When Sn2SiGeO8 (Pmmm) is calculated with SevenNet-0 (machine-learned potential), the arithmetic mean of the Voigt and Reuss shear moduli is 101.6 GPa, the isotropic Young's modulus in the Voigt–Reuss–Hill (VRH) scheme is 261.6 GPa, the highest phonon frequency at q = 0 for the cell used in the calculation is 843.4 cm⁻¹, the ν (Hill average) is 0.287, the longitudinal sound velocity v<sub>l</sub> (polycrystalline) is 7.558 km s⁻¹ and the v<sub>t</sub> (polycrystal) is 4.128 km s⁻¹.
We ran r2SCAN meta-GGA on ClCsI<sub>2</sub>Pb (P4/mmm, #123) (remark: doubtful: the cell and its end members may not have kept one structure) and found that its CsPbCl<sub>3</sub>–CsPbI<sub>3</sub> mixing energy (Pm-3m endmembers as reference) is 6.120 meV per atom.